| crystal | space group | system | functional | remark | mean energy to give off all its Ga as a solid by the RPA [eV per Ga atom] |
|---|---|---|---|---|---|
| Ag6Ga5 | Cm | reaction: emptying_Ga | the RPA on a reaction (on r2SCAN's orbitals, with some energies from r2SCAN) | from its rivals | 0.07 |